1. amorphous mixed oxide of indium, gallium and zinc in the atomic proportions 4:1:1, O atom (bonded to 3 In and 1 Zn; 2.49 Å from the defect) at an O vacancy with one H 4.2 Å away (charge -1; as H on metal; the missing O was bonded to 1 In and 2 Ga; the metals nearest to the vacant site are Zn at 1.7 Å, In at 1.8 Å, In at 2.3 Å, In at 2.4 Å and Ga at 3.5 Å): HSE06 on r2SCAN geometries (remark: such values missed their lab check; a learned potential made the glass; metals trap two of the electrons, and in HSE06 such forms are almost never as stable as charge +1) electric quadrupole coupling constant C_Q of the O-17 nucleus 1.84 MHz
2. In-Ga-O in the amorphous phase (In:Ga at. ratio 3:1), O atom (bonded to 4 In; 3.40 Å from the defect) at an O vacancy (charge +2; the missing O was bonded to 4 In; nearest metals In at 2.1 Å, In at 2.2 Å, In at 2.4 Å, In at 2.6 Å and In at 3.5 Å): r²SCAN (remark: such values missed their lab check; a learned potential made the glass; the structure isn't a minimum in HSE06) electric quadrupole coupling constant C_Q of the O-17 nucleus -3.46 MHz, EFG tensor asymmetry 0.59
3. amorphous In-Zn oxide (In:Zn = 1:2), O atom (bonded to 3 Zn; 3.24 Å from the defect) at interstitial H (charge -1; as H on metal; nearest metals Zn at 1.6 Å, Zn at 1.7 Å, Zn at 3.2 Å, Zn at 3.2 Å and Zn at 3.2 Å): r²SCAN (remark: such values missed their lab check; a learned potential made the glass; usually not the lowest form at this charge) electric quadrupole coupling constant C_Q of the O-17 nucleus 4.50 MHz, EFG tensor asymmetry 0.42
4. Ga-Zn-O in the amorphous phase (Ga:Zn at. ratio 1:5), O atom (bonded to 4 Zn; to 5 Zn without the defect; 2.20 Å from the defect) at an O vacancy holding two H (charge +2; as one H on metal and a hydroxyl; the missing O was bonded to 1 Ga and 3 Zn; nearest metals Ga at 1.7 Å, Zn at 2.1 Å, Zn at 2.1 Å, Zn at 2.3 Å and Zn at 3.4 Å): HSE06 on r2SCAN geometries (remark: such values missed their lab check; a learned potential made the glass) electric quadrupole coupling constant C_Q of the O-17 nucleus -2.76 MHz
5. amorphous Ga₂O₃ (a-Ga₂O₃), O atom (bonded to 3 Ga; 2.80 Å from the defect) at an O vacancy holding two H (charge 0; as two H on metals; the missing O was bonded to 3 Ga; nearest metals Ga at 1.9 Å, Ga at 2.2 Å, Ga at 2.6 Å, Ga at 2.7 Å and Ga at 2.9 Å): r²SCAN (remark: such values missed their lab check; a learned potential made the glass) electric quadrupole coupling constant C_Q of the O-17 nucleus 4.79 MHz, EFG tensor asymmetry 0.42
6. amorphous In-Ga-Zn oxide (In:Ga:Zn = 1:1:4), O atom (bonded to 4 Zn; 2.89 Å from the defect) at an O vacancy holding two H (charge +2; as one H on metal and a hydroxyl; the missing O was bonded to 1 In, 1 Ga and 2 Zn; nearest metals Ga at 1.9 Å, Zn at 2.0 Å, In at 2.6 Å, Ga at 3.3 Å and Zn at 3.5 Å): HSE06 on r2SCAN geometries (remark: such values missed their lab check; a learned potential made the glass; the structure isn't a minimum in HSE06) electric quadrupole coupling constant C_Q of the O-17 nucleus 3.59 MHz
7. amorphous mixed oxide of indium, gallium and zinc in the atomic proportions 1:2:1, O atom (bonded to 1 In, 1 Ga and 2 Zn at 1.89 to 2.30 Å), quenched structure 7, no defects: r²SCAN (remark: such values missed their lab check; a learned potential made the glass) electric quadrupole coupling constant C_Q of the O-17 nucleus -3.42 MHz, EFG tensor asymmetry 0.83
8. amorphous In-Ga oxide (In:Ga = 1:5), O atom (bonded to 1 In and 2 Ga; 2.97 Å from the defect) at interstitial H (charge -1; as H on metal; nearest metals Ga at 1.5 Å, In at 2.2 Å, Ga at 2.7 Å, Ga at 3.1 Å and Ga at 3.2 Å): HSE06 on r2SCAN geometries (remark: such values missed their lab check; a learned potential made the glass; usually not the lowest form at this charge) electric quadrupole coupling constant C_Q of the O-17 nucleus 5.04 MHz
9. In-Zn-O in the amorphous phase (In:Zn at. ratio 2:1), O atom (bonded to 2 In and 2 Zn at 1.99 to 2.25 Å), quenched structure 8, no defects: r²SCAN (remark: such values missed their lab check; a learned potential made the glass) electric quadrupole coupling constant C_Q of the O-17 nucleus 4.54 MHz, EFG tensor asymmetry 0.34
10. amorphous mixed oxide of indium, gallium and zinc in the atomic proportions 1:3:6, O atom (bonded to 1 In and 2 Zn; 2.97 Å from the defect) at an O vacancy holding two H (charge +2; as one H on metal and a hydroxyl; the missing O was bonded to 2 Ga and 1 Zn; nearest metals Ga at 1.8 Å, Ga at 1.9 Å, Zn at 2.6 Å, Zn at 3.2 Å and Ga at 3.4 Å): HSE06 on r2SCAN geometries (remark: such values missed their lab check; a learned potential made the glass) electric quadrupole coupling constant C_Q of the O-17 nucleus 5.42 MHz
11. amorphous Ga-Zn oxide (Ga:Zn = 1:1), O atom (bonded to 2 Ga and 2 Zn at 1.92 to 2.14 Å) (the higher in coupling of 2 such), defect-free, quenched sample 4: HSE06 on r2SCAN geometries (remark: such values missed their lab check; a learned potential made the glass) electric quadrupole coupling constant C_Q of the O-17 nucleus 3.24 MHz
12. amorphous In-Ga-Zn oxide (In:Ga:Zn = 2:1:3), O atom (bonded to 2 In and 2 Zn; 3.37 Å from the defect) at an O vacancy (charge +2; the missing O was bonded to 2 In and 1 Zn; nearest metals Zn at 2.1 Å, In at 2.4 Å, In at 2.8 Å, Zn at 3.1 Å and Zn at 3.1 Å): HSE06 on r2SCAN geometries (remark: such values missed their lab check; a learned potential made the glass; includes a lasting rearrangement of the glass) electric quadrupole coupling constant C_Q of the O-17 nucleus -3.03 MHz